Compound	Space group	Theory	Calculated band gap [eV]
Sr2CaGa2P4	P1	HSE06	1.8